OH-saturated 4H-SiC(0001), each outermost Si carrying one OH, ordered monolayer of the aminosilane C10H12F5NSi (O-H* + R-SiMe2(NMe2) → O-SiMe2R* + HNMe2, R = pentafluorophenyl), packing density 2.04 molecules/nm², 1 per supercell / rev-vdW-DF2 (remark: on the hexagonally stacked one of this polytype's two terraces) / average number of bonds anchoring the adsorbate to the surface: 1 per molecule / molecule–substrate bond length d(Si–O): 1.68 Å
bare silicon (001) surface with a 2×1 reconstruction, band of the scissor of SiH2 bonded to Cl and Ge (one mode per cell) at the reacting site after the step SiH3Cl(g) → SiH2Cl* + H* (at the two atoms of one dimer (bare Si and bare Ge)), 2.4 nm² per periodic cell / r2SCAN+rVV10 (remark: not checked against measurements; the product may have lower forms) / infrared intensity per cell for polarization perpendicular to the surface: 25 km/mol
cubic gallium monoarsenide, Te–vacancy complex (Te_{As}–V_{Ga}), M_tot = 1 μ_B at q = -1, M_tot = 0 μ_B at q = -2 / HSE06 / E(-1/-2) - E_VBM: 0.50 eV / E_CBM - E(-1/-2): 0.85 eV
S diffusion along the Cu(111)/Al-terminated α-Al2O3(0001) coincidence interface, 13:4 surface unit cells, twist angle 13.9°, in-plane strain in Al2O3 of -4.2% and -4.2% / PBEsol (remark: the same calculation in r2SCAN missed its lab check; an idealized interface; metastable, as the host can rebuild around the defect; the cell's two interfaces act on each other across the thin layer) / solute segregation energy from the preferred site in bulk copper (negative for binding): -1.02 eV
single interstitial Rh atom in a-AlN, defect charge +1, E_F at mid-gap, mean over cells (lowest-energy site in each) / HSE06 on r2SCAN geometries (remark: not checked against measurements; a learned potential made the glass; the glass settled further in some cells) / formation energy with μ_Rh set to the energy of an isolated Rh atom: -2.96 eV
vapor-phase conversion of InF3 and Ga(CH3)3 into In(CH3)F2 and Ga(CH3)2F by exchange of ligands / ωB97X-D3(BJ) / length of the reacting In–F bond in the first reactant: 1.92 Å / Mayer's bond order for the reacting indium-fluorine bond in the first-listed reactant: 0.91 / Hirshfeld stockholder charge of the first reactant's indium atom: 0.99 e / Ga–C interatomic distance for the bond undergoing reaction in the second reactant: 1.97 Å / MBO(Ga–C) for the reacting bond in the second reactant: 1.03 / q(Ga) (Hirshfeld, second reactant): 0.52 e
amorphous Si3N4 surface terminated with 4.3 NH2 and 4.3 NH per nm², etch step (*N)2(*NH)Si(NH2) + HF(g) + H2O(g) → (*N)(*NH)SiF(NH2) + *NH + H2O(g) (HF breaking the Si-N back bond (to *N), with H2O as the proton's relay), initial d(Si-N) = 1.71, 1.71, 1.81, 1.85 Å at the reacting Si, 1.81 Å bond broken, cell area 1.16 nm² / rev-vdW-DF2//r2SCAN+rVV10 (remark: not checked against measurements; one patch of a glass that a learned potential made; one site of one small amorphous model; the surface is metastable, as it has a lower form) / total adsorption energy of the two co-adsorbed reactants (negative for exothermic adsorption): -1.68 eV / reaction energy ΔE at the most favourable site found (isolated reactants to isolated products): -1.92 eV
amorphous Ga2O3, O atom (bonded to 3 Ga at 1.83 to 1.91 Å) (the highest in coupling of 5 such), defect-free, quenched sample 5 / r2SCAN (remark: such values missed their lab check; a learned potential made the glass) / ¹⁷O quadrupole coupling C_Q (eQV_zz/h): 6.40 MHz / EFG asymmetry parameter η: 0.15
amorphous In-Ga-Zn oxide (In:Ga:Zn = 2:1:2), O atom (bonded to 2 In and 1 Ga; 3.61 Å from the defect) at an O vacancy with one H 2.2 Å away (charge -1; as H on metal; the missing O was bonded to 2 In and 1 Zn; the metals nearest to the vacant site are Zn at 1.7 Å, In at 2.0 Å, In at 2.4 Å, Zn at 2.9 Å and Ga at 3.5 Å) / r2SCAN (remark: not checked against measurements; a learned potential made the glass; metals trap two of the electrons, and in HSE06 such forms are almost never as stable as charge +1; without the cell's charged background, about 0.2 eV higher per unit of positive charge; with the core hole its sign may differ) / O 1s binding energy shift in the initial-state approximation, relative to the O mean in the pristine film: 0.05 eV / initial-state ΔBE(O 1s) vs. the same atom without the defect: 0.22 eV
polar orthorhombic (Pca21) HfO2 with La on 6.25% of the cation sites and compensating vacancies on 1.56% of the O sites, (111) film at -1% biaxial strain, one quasi-random Hf30La2O63 cell, uniform polarization reversal with the polar and spacer layers swapping roles / PBEsol (remark: not checked against measurements) / energy barrier to polarisation reversal, ΔE_b: 62.7 meV per formula unit / total energy change on polarization reversal with the dopant configuration frozen: 29.8 meV per formula unit / P_sp (half the switching charge along c): 50.6 μC cm⁻²
amorphous In-Ga-Zn oxide (In:Ga:Zn = 2:1:3), O atom (of a hydroxyl; neighbours Zn at 2.05 Å (which has 4 O), In at 2.20 Å (6 O), In at 2.50 Å (6 O); H at 0.970 Å; 0.97 Å from the defect) at interstitial H (charge +1; as a hydroxyl; nearest metals Zn at 2.4 Å, In at 2.5 Å, Zn at 2.7 Å, In at 2.7 Å and Ga at 3.0 Å) / HSE06 on r2SCAN geometries (remark: such values missed their lab check; a learned potential made the glass; includes a lasting rearrangement of the glass) / ¹⁷O quadrupole coupling C_Q (eQV_zz/h): -6.11 MHz / EFG asymmetry parameter η: 0.17
bixbyite yttrium sesquioxide, Ge–Zr complex (Ge_{Y}–Zr_{Y}), charge +1, spin 1/2, on the Y site with 6 O at a mean 2.28 Å and the Y site with 6 O at a mean 2.28 Å, about C1 symmetry, nucleus: O with 1 Ge at 1.84 Å and 3 Y at 2.33 to 2.44 Å, 1.84 Å from the atom with the most spin / r2SCAN on HSE06 geometries (remark: this charge is never the stable one; in a test radical the isotropic part was over 25% off the all-electron value) / isotropic ¹⁷O HFCC: -50.7 MHz / anisotropic ¹⁷O hyperfine coupling constant b (A∥ = a + 2b): -13.8 MHz